1. the reaction Ru(Cp)* + O* → Ru* + cyclo[CH(O)CHCHCHCH]* on Ru(10-15): harmonic transition-state theory on r2SCAN+rVV10//rev-vdW-DF2 (remark: the same calculation in rev-vdW-DF2 missed its lab check on barriers; an adsorbate's ring lies on the surface, and has nearly left its metal; the saddle is only one stage's, and another may be higher; the barrier may be far too high, as the path may not begin at the reactant's lowest pose; DFT didn't follow the whole path) 200 °C forward rate constant per site at unit coverages, log10(k/s⁻¹) -14.0, 300 °C forward rate constant per site at unit coverages, log10(k/s⁻¹) -9.3, 400 °C forward rate constant per site at unit coverages, log10(k/s⁻¹) -6.0
2. slab model of the cubic HfO<sub>2</sub> (100) surface (Fm-3m, free-standing, 6 cation layers), adsorbate density 2 H<sub>2</sub>O/25 Å² on each face: HSE06 on r2SCAN+rVV10 geometries (remark: not checked against measurements; the film left that phase as it relaxed, and what it became depends on the search; sensitive to the arrangement of H; the k-mesh can miss a band edge) ionisation potential referenced to the higher of the two faces' vacuum levels 7.38 eV, ionization energy (IE) on the side with the lower vacuum energy 6.11 eV
3. amorphous mixed oxide of indium, gallium and zinc in the atomic proportions 1:3:2, In atom (with a share of the trapped electrons; neighbours O at 2.07, 2.13 and 2.18 Å; nearest metal Zn at 2.80 Å; 1.58 Å from the defect) at an O vacancy (charge 0; the missing O was bonded to 1 In, 2 Ga and 1 Zn; nearest metals In at 1.6 Å, Ga at 2.0 Å, Zn at 2.1 Å, Ga at 2.2 Å and Zn at 3.6 Å): HSE06 on r2SCAN geometries (remark: such values missed their lab check, which had only other elements; a learned potential made the glass) ¹¹⁵In quadrupolar coupling constant C_Q -294 MHz, quadrupolar asymmetry 0.54
4. perovskite BaTiO<sub>3</sub> with 2 substitutional N_O and 1 V_O in 8 formula units, 0 K clamped monodomain response, lowest-energy atomic arrangement found, zero-stress geometry in P1, axes a<sub>pc</sub> ≤ b<sub>pc</sub> ≤ c<sub>pc</sub>: r2SCAN+rVV10 with PBEsol's Born charges and ε∞ (remark: this method missed its lab check; functionals disagree over twofold along one direction; the cell is polar, so this may be a frozen ferroelectric's response) average static dielectric constant 87.8, static k-value in the a direction 190, static κ along the b axis 39.9, static dielectric constant along c 33.3
5. 4H-silicon carbide (P6<sub>3</sub>mc), O<sub>i</sub>–Si<sub>C</sub> center, lowest-energy structure taken separately for each charge: r²SCAN (remark: not checked against measurements) relaxation volume ΔV<sub>rel</sub> of the 0 charge state 23.1 Å³, strain derivative of the formation energy in charge state 0 under tensile biaxial strain in the (001) plane -649 meV/%, lowest slope of formation energy vs. tensile strain among defect orientations, uniaxial stress along [100], charge 0 -322 meV/%, strain derivative of the defect formation energy for uniaxial stress along [100] (tensile strain positive), charge state 0, maximum over defect orientations -176 meV/%
6. low quartz (silica), Ag<sub>Si</sub> center, net spin moment: 2 μB for charge +1, 1 μB for charge 0: HISS (remark: the same atoms are lower as another defect; such values missed their lab check) classical (Franck-Condon) emission energy for radiative electron capture at charge +1 6.57 eV, Franck-Condon photoionization energy for electron release from charge 0 8.95 eV, vertical optical transition energy for hole ionization at q = +1 2.40 eV
7. copper (Cu) (Fm-3m), (100) cleavage through a layer of substitutional Ca on Cu sites, 3.92 Ca atoms/nm² (1 per 4 primitive surface cells), charge-neutral supercell, cleaved between atomic layers 1.79 Å apart: r2SCAN+rVV10 on r2SCAN geometries (remark: not checked against measurements) change in rigid work of separation per Ca atom relative to the pure crystal -1.15 eV, σ<sub>max</sub> of the rigid traction–separation curve (estimated at the r²SCAN peak position) 19.6 GPa, relative change in maximum cleavage stress with respect to the pristine crystal, estimated at the separation where the r²SCAN traction peaks -22.4 %
8. uncoated rutile-phase TiO<sub>2</sub>(110), ordered monolayer of the phosphonic acid C11H25O3P (R-PO(OH)2 → RPO3H* + H*, R = undecyl, H* on a surface anion): r2SCAN+rVV10 on rev-vdW-DF2 geometries (remark: this kind of calculation missed its lab check; sensitive to the slab's thickness; at one density or more, not every molecule is bonded to the surface; at one density or more, protons moved, so the layer isn't quite the equation's product) energetically most favorable coverage on a per-molecule basis (out of 2.61, 3.49 and 5.23) 2.61 molecules/nm²
9. single Au atom adsorbed at the B step edge (triangular microfacet) of Al(111): RPBE (remark: the same calculation in r2SCAN+rVV10 missed its lab check on metal adatoms) adatom binding energy at the foot of the step, relative to the free atom (negative if bound) -3.409 eV
10. oxidation of the Al–P bond in the AlP cluster model Al(OH)<sub>2</sub>(H<sub>2</sub>O)-PH<sub>2</sub> by H<sub>2</sub>O<sub>2</sub> in aqueous solution, explicit solvation by 3 extra waters, 1 molar etchant, oxidation in more than one elementary step: ωB97M-V/SMD//B3LYP-D4 (remark: this method missed its lab check; probably too high, as this functional overestimates saddles with a long O-O bond; includes the metal's uptake of water; the metal may hold too few waters) Gibbs energy of the fourth transition state relative to the separated reactants (P-O forms, Al-P breaks, O-O breaks and H transfer, 25 °C) 30.6 kJ/mol
11. initially bare Si(111), with adatoms and rest atoms (2×2), then modified (added H: 15.6 per nm²), recoil ejection of SiH3 from the surface, SiH<sub>3</sub> group with 1 Si–Si back-bond and its Si at 0.73 Å below the outermost atom, launched as a whole along the outward normal, 1.54 nm² surface cell, T = 0 K: HSE06 on r2SCAN geometries (remark: the same calculation in r2SCAN missed its lab check on differences between elements' cohesive energies) energy cost of removing a neutral SiH<sub>3</sub> group with both fragment and surface held rigid 3.02 eV
12. c-boron nitride, B<sub>i</sub> center, total magnetic moment 0 μB for q = +1 and 1 μB for q = 0, metastable configuration at q = 0: DD-r2SCAN transition level ε(+/0) measured from the VBM 4.89 eV, transition level ε(+/0) measured down from the CBM 1.79 eV
13. MgZnO<sub>2</sub> (Pmc21) with 6.25% of the Mg sites occupied by Ta (1.3×10²¹ cm⁻³), ordered alloy, periodic array of neutral dopants, at the undoped r2SCAN lattice, site symmetry 1, no spin-orbit coupling: r²SCAN (remark: not checked against measurements; another form is close in energy, and other methods may prefer it) E<sub>V</sub>(doped) − E<sub>V</sub>(undoped) with the host cores aligned -0.050 eV, fraction of spectral weight preserved at the valence band edge 81 %, Ta character of the VBM 0.5 %
14. wurtzite aluminum nitride, C<sub>N</sub>–Be<sub>Al</sub> center, charge +4, C1 symmetry, local vibrational mode: the 3rd highest of 3: r²SCAN (remark: less sure, as it changed much in a smaller cell) harmonic vibrational frequency shift on substituting ¹³C for the defect's ¹²C -3.2 cm⁻¹
15. a bilayer of GaSe-type GaInS2 (S-Ga-In-S from the bottom) on HfSe2 with its upper layer shifted 5/6 of the cell's long diagonal from AbC CaaC stacking, sites lettered from the bottom, anions in capitals, strained to a common lattice, AbC AbbA is at 1/3: r2SCAN+rVV10 (remark: not checked against measurements) energy relative to AbC AbbA stacking 52.07 meV per unit cell, vertical distance between the nearest atomic planes of adjacent layers 3.518 Å, ΔV (top vacuum − bottom vacuum) -317.6 mV
16. reaction Co(iPr-amd)2* → Co(iPr-amd)* + iPr-amd* on Si-terminated CoSi2(111) precovered with 5.4 Cl per nm², 1.49 nm² cell, iPr-amd: N,N'-diisopropylacetamidinate: harmonic transition-state theory on optB88-vdW//rev-vdW-DF2 (remark: the same calculation in rev-vdW-DF2 missed its lab check on clean surfaces' barriers; includes a transfer of charge that depends on the cell, and is probably overstated; a lower path may have been missed; may be too fast, as any rise to the separated fragments isn't counted) base-10 logarithm of the forward reaction rate constant in s⁻¹ at 200 °C -13.1, base-10 logarithm of the forward reaction rate constant in s⁻¹ at 300 °C -8.9, base-10 logarithm of the forward reaction rate constant in s⁻¹ at 400 °C -6.0
17. SiBr<sub>3</sub>Cl* ⟶ SiBr<sub>3</sub>* + Cl* on the Si-terminated ZrSi<sub>2</sub>(021) surface (c < a < b): harmonic transition-state theory on rev-vdW-DF2 (remark: this method missed its lab check on barriers; DFT didn't follow the whole path) base-10 logarithm of the forward reaction rate constant in s⁻¹ at 200 °C 10.3, base-10 logarithm of the forward reaction rate constant in s⁻¹ at 300 °C 10.7, base-10 logarithm of the forward reaction rate constant in s⁻¹ at 400 °C 10.9, log10 of the reverse rate constant in s⁻¹ at 300 °C, per site at unit coverages -4.6, base-10 logarithm of the reactive sticking coefficient at 300 °C -2.5
18. alpha-Al2O3 (R-3c), Te on O's site, net spin 1 μB at charge +3 and 0 μB at charge +2, in a metastable form at charge +2: HSE (remark: one charge is never the lowest (negative U); such barriers missed their lab check, and real ones can be far lower) Marcus electron-capture barrier, q = +3 1.52 eV, E<sub>b</sub>,p (classical, CC diagram, q = +2 before capture) 0.87 eV, Marcus barrier for valence-band hole capture by the +2 charge state 0.72 eV
19. GaN (P63mc), cleavage through a sheet of interstitial O in the (10-10) plane, wurtzite structure, 1.51 O per nm² or 1 per 4 primitive cells of the plane, neutral cell, cut between atomic planes 1.84 Å apart, with Ga and N outermost on both sides: r²SCAN (remark: on a k-mesh that may miss the band edges) theoretical band-gap energy at an unrelaxed cleavage opening of 0.25 Å 1.72 eV, theoretical band-gap energy at an unrelaxed cleavage opening of 0.45 Å 1.43 eV, theoretical band-gap energy at an unrelaxed cleavage opening of 0.65 Å 1.20 eV, theoretical band-gap energy at an unrelaxed cleavage opening of 0.9 Å 0.97 eV, theoretical band-gap energy at an unrelaxed cleavage opening of 1.4 Å 0.68 eV, theoretical band-gap energy at an unrelaxed cleavage opening of 2.2 Å 0.50 eV
20. Ir(MeCp)(cod) adsorbed on Ir(100), cod: 1,5-cyclooctadiene: rev-vdW-DF2 (remark: this method missed its lab check on binding energies) harmonic Gibbs free energy of adsorption at 10 Pa and 200 °C -0.33 eV, harmonic Gibbs free energy of adsorption at 10 Pa and 300 °C -0.04 eV, harmonic Gibbs free energy of adsorption at 10 Pa and 400 °C 0.24 eV
21. vacuum-separated ZrO<sub>2</sub> (-111) slab containing 6 cation layers and constructed from the monoclinic structure (space group P21/c), bare surfaces, 1 Hf at Zr sites per 44 Å² cell, dopants in the central layers, away from both surfaces: one-shot HSE06 on r2SCAN+rVV10 orbitals and geometries (remark: not checked against measurements; the k-mesh can miss a band edge) ionisation potential referenced to the higher of the two faces' vacuum levels 7.60 eV, ionization energy (IE) on the side with the lower vacuum energy 7.57 eV, electron affinity χ on the side with the higher vacuum level 2.49 eV, electron affinity (E<sub>vac</sub> − E<sub>C</sub>), lower-E<sub>vac</sub> surface 2.47 eV, theoretical band gap (counting any surface states) 5.11 eV
22. Cd-substituted GaP (F-43m, Ga-site dopant fraction 6.25%, dopant concentration 1.5×10²¹ cm⁻³), neutral dopants in a periodic supercell, undoped r2SCAN lattice parameters, without SOC: HSE06 on r2SCAN geometries (remark: this method missed its lab check) theoretical shift in bandgap energy from the undoped to the doped crystal (host-like band edges) -0.086 eV
23. CCCHC(CF)O* → CCCHC(C)O* + F* on θ-CuAl<sub>2</sub>(101) (Al/Cu-terminated): RPBE//rev-vdW-DF2 (remark: the surface itself rearranges) reaction barrier measured from the adsorbed reactant 0.98 eV
24. B1 magnesium oxide, V<sub>Mg</sub>–Al<sub>Mg</sub> center, q = -1: r²SCAN (remark: such values missed their lab check, which had only other elements) initial-state chemical shift of the Mg 2p binding energy with respect to the defect-free host, averaged over 2 atoms located 3.2 Å from the center of the defect -0.24 eV, initial-state chemical shift of the Mg 2p binding energy with respect to the defect-free host, averaged over 2 atoms located 3.8 Å from the center of the defect -0.54 eV, Mg 2p E<sub>B</sub>(defective) − E<sub>B</sub>(pristine) in the initial-state picture for an atom 4.3 Å from the defect centre -0.52 eV, initial-state chemical shift of the Mg 2p binding energy with respect to the defect-free host, averaged over 2 atoms located 4.5 Å from the center of the defect -0.66 eV, initial-state chemical shift of the Mg 2p binding energy with respect to the defect-free host, averaged over 2 atoms located 5.3 Å from the center of the defect -0.65 eV
25. Mo (Im-3m), randomly placed S atoms on Mo sites, 12.0 per 100 lattice sites: r2SCAN on PBEsol geometries DOS at E<sub>F</sub> 0.62 states/(eV atom)
26. polar-oriented GaN with SiO<sub>2</sub> overlayers, Si atom (bonded to 3 O at 1.62 to 1.65 Å and 1 Si at 2.36 Å; 1.2 Å from the defect's centre; 5.0 Å into the amorphous SiO2 from the interface at the N face (000-1) of GaN) at an O vacancy (charge 0; 4.1 Å into the amorphous SiO2 from the interface at the N face (000-1) of GaN) in a stack: HSE (remark: one small model of the interface) ground-state intrinsic atomic orbital (IAO) charge on the silicon atom 1.37 e
27. amorphous In-Zn oxide (In:Zn = 1:3), O atom (bonded to 4 Zn; 3.74 Å from the defect) at an O vacancy holding one H (charge +1; as H on metal; the missing O was bonded to 1 In and 3 Zn; nearest metals In at 1.8 Å, Zn at 2.1 Å, Zn at 2.2 Å, Zn at 2.2 Å and In at 3.3 Å): r²SCAN (remark: such values missed their lab check; a learned potential made the glass; the sign means little, as η is near 1) oxygen-17 quadrupolar coupling C_Q -1.13 MHz, quadrupolar asymmetry 1
28. zincblende cadmium telluride (F-43m), La<sub>Cd</sub> center: HSE06 + a hydrogenic model with r2SCAN's band mass (remark: spin-orbit coupling matters here, and is left out; less sure for a partly filled d or f shell; this method missed its lab check) transition level ε(+/0) measured from the VBM 1.56 eV, transition level ε(+/0) measured down from the CBM 0.01 eV
29. ZB AlN containing 8.33% strontium and 8.33% zirconium (cation basis), relaxed lattice parameters and positions (zero stress), one Al<sub>40</sub>Sr<sub>4</sub>Zr<sub>4</sub>N<sub>48</sub> SQS, no configurational averaging: DFT-LDA (remark: not checked against measurements) energy relative to the wurtzite phase 49.7 meV per formula unit
30. gaseous Hf2(C8H20N2Si)4 (C8H20N2Si has SMILES CC(C)[N-][Si](C)(C)[N-]C(C)C), from the P21/c crystal, 4 f.u. per primitive cell, hypothetical, assumed isostructural with the Zr analogue: rev-vdW-DF2 dipole moment magnitude 0.62 D, average Hf–N bond length 2.183 Å, mean bridged Hf-Hf distance 3.519 Å
31. fluorine-terminated m-ZrO<sub>2</sub>(-111) with a F surface density of 18.0 nm⁻², ligand transfer F* + SiBr4 → Br* + SiFBr3, which hands Br to a top Zr atom (originally bonded to 5 F and 3 O), 1.33 nm² surface cell: r2SCAN+rVV10 (remark: the product has a lower form; the starting site has a lower form; the surface is metastable, as it has a lower form) r(Br–Zr) for the newly formed bond, product 2.76 Å
32. H* on Al/Ni-terminated NiAl(110) bearing 11.0 H* per nm², surface cell area 1.64 nm²: RPBE//rev-vdW-DF2 (remark: the same calculation in rev-vdW-DF2 missed its lab check on clean surfaces) E<sub>form</sub> (ref. H<sub>2</sub>(g)) 0.10 eV